Crystal  Symmetry  Case  Functional  Result
PbSiC2  Pna21  -  HSE06 with spin-orbit coupling  calculated band-gap energy 2.4 eV
AgGaGe2O6  C2/c  -  HSE06  calculated band-gap energy 3.2 eV
ScSe2  P-3m1  (10-12) surface  r2SCAN+D4  surface energy γ 0.2 J/m^2
Zr3Sn2N2  R-3m  -  r²SCAN  elastic shear modulus 87 GPa; E 216 GPa
SrAg2SiS4  I222  H_i center  the study of a defect (r2SCAN+rVV10, against HSE06's band edges)  ΔE_f of the defect at midgap under optimal growth conditions for its formation 1.53 eV
Sr4PtO6  R-3c  -  PBEsol  net spin moment 0.0 Bohr magnetons per atom
Hf2N  P-3m1  -  r²SCAN  net spin moment 0.0 Bohr magnetons per atom
Mg2PdF6  P42/mnm  -  r²SCAN  atomic volume 12 Å³ per atom